Calculated properties

| Formula | Case | Theory | Remark | Energy relative to the polar form [meV per 4-atom cell] |
|---|---|---|---|---|
| an SnS-type monolayer of Pb2SeTe (Pb and Se above, Pb and Te below) | in a form with no polar shift, on the polar form's lattice | DFT (PBEsol) | not checked against measurements | 0.54 |
| SnS-type monolayer SnSiSe2 with Si and Se in the upper half and Sn and Se in the lower half | without the polar distortion, at its own equilibrium lattice | DFT (PBEsol) | not checked against measurements; the gap closes away from the polar form, so it's sensitive to the k-mesh | 90.77 |